First-principles data

compound	space group	functional	volume [Å³ per atom]
trigonal N₃TiWZr	P3m1	PET-OMat-S (machine-learned potential)	10.6